Calculated properties

LuMgIn2 in P4/mmm; DFT (r2SCAN); theoretical density 7.76 g/cm³; decomposition energy ΔE_d (compound minus competing phases) -42 meV per atom; cohesive energy 3.14 eV atom⁻¹; total DOS at the Fermi energy 0.28 per eV per atom
Sr₂Pd in I4/mmm; DFT-PBE; theoretical density 4.44 g/cm³; decomposition energy ΔE_d (compound minus competing phases) 76 meV per atom; cohesive energy 2.71 eV atom⁻¹; total DOS at the Fermi energy 0.66 per eV per atom
SrAgH₃ in Pm3̄m; DFT (r2SCAN); theoretical density 5.27 g/cm³; cohesive energy 2.62 eV atom⁻¹; total DOS at the Fermi energy 0.036 per eV per atom
NaYPt₂As₂ in P6₃/mmc; DFT (r2SCAN); theoretical density 8.58 g/cm³; decomposition energy ΔE_d (compound minus competing phases) 54 meV per atom; cohesive energy 4.66 eV atom⁻¹; total DOS at the Fermi energy 0.49 per eV per atom
NaSn₂Bi₂ in R3̄m; r²SCAN+rVV10; theoretical density 7.11 g/cm³; decomposition energy ΔE_d (compound minus competing phases) 49 meV per atom; cohesive energy 2.74 eV atom⁻¹; total DOS at the Fermi energy 0.47 per eV per atom
CsNi₃AuS₂ in R3̄m; DFT (r2SCAN); theoretical density 5.77 g/cm³; cohesive energy 3.93 eV atom⁻¹; total DOS at the Fermi energy 0.462 per eV per atom
Y₃NiC₄ in Immm; DFT (r2SCAN); theoretical density 5.66 g/cm³; decomposition energy ΔE_d (compound minus competing phases) 139 meV per atom; cohesive energy 6.26 eV atom⁻¹; total DOS at the Fermi energy 0.40 per eV per atom
YThTe₄I in Pmm2; r²SCAN+rVV10; theoretical density 5.82 g/cm³; cohesive energy 4.49 eV atom⁻¹
ZrVP in Pnma; DFT (r2SCAN); theoretical density 6.27 g/cm³; decomposition energy ΔE_d (compound minus competing phases) -120 meV per atom; cohesive energy 5.80 eV atom⁻¹; total DOS at the Fermi energy 0.44 per eV per atom
BiNbO₄ (bismuth orthoniobate) in Cmcm; DFT (r2SCAN); theoretical density 7.54 g/cm³; cohesive energy 5.61 eV atom⁻¹ [experimental value: BiNbO4 (phase not stated): density = 7.297 g/cm³ (from XRD lattice parameters)]
Bi₂InPSe₃ in P3m1; rev-vdW-DF2; theoretical density 6.71 g/cm³
Pb₃In₂Se₆ in C2/m; DFT (r2SCAN); theoretical density 7.07 g/cm³; decomposition energy ΔE_d (compound minus competing phases) 68 meV per atom; cohesive energy 3.20 eV atom⁻¹
Li₆NiSi₂ in R3̄m; DFT (r2SCAN); theoretical density 1.84 g/cm³; cohesive energy 2.80 eV atom⁻¹; total DOS at the Fermi energy 0.273 per eV per atom
KSmSe2 in R-3m; r²SCAN+rVV10; theoretical density 4.85 g/cm³; decomposition energy ΔE_d (compound minus competing phases) -174 meV per atom
KCu₂S₂ in Pnnm; DFT (r2SCAN); theoretical density 3.18 g/cm³; decomposition energy ΔE_d (compound minus competing phases) 62 meV per atom; cohesive energy 3.54 eV atom⁻¹; total DOS at the Fermi energy 0.33 per eV per atom
Sc₂MgRu in Fm3̄m; DFT (r2SCAN); theoretical density 4.79 g/cm³; decomposition energy ΔE_d (compound minus competing phases) 122 meV per atom; cohesive energy 4.32 eV atom⁻¹; total DOS at the Fermi energy 0.66 per eV per atom
hexagonal KW₃O₉ in P6/mmm; r²SCAN+rVV10; theoretical density 6.83 g/cm³; decomposition energy ΔE_d (compound minus competing phases) 6 meV per atom; cohesive energy 6.36 eV atom⁻¹; total DOS at the Fermi energy 0.10 per eV per atom
TlNbOBr₄ in C2; vdW-DF-cx; theoretical density 5.59 g/cm³; decomposition energy ΔE_d (compound minus competing phases) -21 meV per atom
Fe₂CoAl in F4̄3m; DFT (r2SCAN); theoretical density 7.04 g/cm³; decomposition energy ΔE_d (compound minus competing phases) 68 meV per atom; cohesive energy 4.63 eV atom⁻¹; total DOS at the Fermi energy 0.80 per eV per atom
KLaTi₂O₆ in R3; DFT (r2SCAN); theoretical density 5.13 g/cm³; decomposition energy ΔE_d (compound minus competing phases) 43 meV per atom; cohesive energy 6.43 eV atom⁻¹
AcPdAu in P6₃/mmc; DFT (r2SCAN); theoretical density 11.57 g/cm³; decomposition energy ΔE_d (compound minus competing phases) -8 meV per atom; cohesive energy 4.57 eV atom⁻¹; total DOS at the Fermi energy 0.51 per eV per atom
K₂NiSe₂ in Immm; r²SCAN+rVV10; theoretical density 3.91 g/cm³; cohesive energy 3.40 eV atom⁻¹
alpha-gallium(III) phosphate in P3₁21; DFT (r2SCAN); theoretical density 3.55 g/cm³; decomposition energy ΔE_d (compound minus competing phases) -60 meV per atom; cohesive energy 5.24 eV atom⁻¹ [experimental value: density = 3.57 g/cm³ (α-quartz homeotype, single crystal, 298 K)]
LiPtH₂ in I4₁/amd; DFT (r2SCAN); theoretical density 10.13 g/cm³; decomposition energy ΔE_d (compound minus competing phases) 103 meV per atom; cohesive energy 3.33 eV atom⁻¹; total DOS at the Fermi energy 0.07 per eV per atom